Computed values

According to HISS + transition-state theory with a kT/h prefactor, a Si dangling bond (backed by three Si) near the interface of Si2N2O on Si(001) (1.0 Å into the Si from interface 2, total charge +1, reaction: Si-H → bare Si + H in a nearby bond) (remark: one path at one site in one model; the products have a lower arrangement; the same calculation in HSE06 missed its lab check) has a log10 of the zero-point-corrected reverse rate per second (at 125 °C) of 6.5 and a log10 of the zero-point-corrected reverse rate per second (at 400 °C) of 9.4. According to DFT (r2SCAN), an O atom (neighbours Ga at 1.89 Å (which has 4 O), Ga at 1.90 Å (5 O), In at 2.11 Å (5 O); 2.44 Å from the defect) at interstitial H (charge 0; as H on metal; nearest metals Ga at 2.1 Å, Ga at 2.5 Å, In at 2.5 Å, Ga at 2.6 Å and Ga at 3.1 Å) in amorphous indium gallium oxide with an atomic In:Ga ratio of 1:2 (remark: a learned potential made the glass; this form is never the stable one in HSE06) has an isotropic ¹⁷O hyperfine coupling of -22.8 MHz, a principal ¹⁷O hyperfine value (smallest in size) of -10.3 MHz, a principal ¹⁷O hyperfine value (middle in size) of -10.9 MHz and a principal ¹⁷O hyperfine value (largest in size) of -47.3 MHz. At the DFT (r2SCAN) level, a Zn atom (bonded to 4 O at 1.93 to 2.05 Å) (the 3rd highest in coupling of 3 such) in amorphous In-Zn oxide (In:Zn = 1:5) (defect-free, quenched sample 2) (remark: such values missed their lab check; a learned potential made the glass) shows a quadrupole coupling C_Q of ⁶⁷Zn of -17.2 MHz and a field-gradient asymmetry η of 0.46. According to r2SCAN+rVV10, acetic acid adsorbed on α-quartz SiO2(0001) with 9.7 geminal silanols per nm² (coverage 0.70 per nm², intact) has a net Bader charge on the adsorbate of 0.02 e and a vacuum level shift on adsorption of -0.60 eV. At the DFT (r2SCAN) level, an In atom (neighbours O at 2.08, 2.09, 2.18, 2.39 and 2.53 Å; nearest metal Zn at 3.24 Å; 1.98 Å from the defect) with the most spin in its sphere at an O vacancy (charge +1; the missing O was bonded to 3 In; nearest metals In at 2.0 Å, In at 2.0 Å, In at 2.2 Å, Ga at 3.5 Å and Zn at 3.7 Å) in a-In–Ga–Zn–O with cation ratio In:Ga:Zn = 3:1:2 (remark: not checked against measurements; a learned potential made the glass; this method's Ga and In couplings were 30 to 70% too small in two measured radicals; the isotropic part lacks core polarization; this form is never the stable one in HSE06) shows an isotropic ¹¹⁵In hyperfine coupling of 1764 MHz, a principal ¹¹⁵In hyperfine value (smallest in size) of 1710 MHz, a principal ¹¹⁵In hyperfine value (middle in size) of 1712 MHz and a principal ¹¹⁵In hyperfine value (largest in size) of 1871 MHz. According to scalar-relativistic ωB97M-V, an isolated pair of neutral Li and Tc atoms (lowest electronic state found, spin-unrestricted) (remark: unlike r2SCAN's) has a net number of unpaired spins (0.1 Å apart) of 0.00, a net number of unpaired spins (0.125 Å apart) of 0.00, a net number of unpaired spins (1.4 Å apart) of 2 and a net number of unpaired spins (1.5 Å apart) of 2. At the hybrid DFT (HSE06) level, a W_Ga center in hexagonal gallium nitride (N↑ − N↓ equivalent to 0 μB at q = +3 and 1 μB at q = +2) (remark: such energies were too low in their lab check) shows a vertical emission energy if radiative (electron capture at charge +3) of 1.11 eV, a vertical photoionization energy (electron release from charge +2) of 2.40 eV, a vertical emission energy if radiative (hole capture at charge +2) of 0.81 eV and a vertical photoionization energy (hole release from charge +3) of 2.10 eV. According to LC-ωPBE-D3(BJ)/SMD//B3LYP-D4, wet-chemical Si-Si bond oxidation by aqueous peracetic acid in a Si(SiH3)2(OH)-SiH3 cluster representing silicon (explicit solvation by 3 further H2O, 1 mol/L etchant, a pathway other than the lowest identified, oxidation proceeding in one step) (remark: this method missed its lab check) has a Gibbs energy barrier at 25 °C (largest rise from the reactants or any minimum reached first) of 114.5 kJ/mol.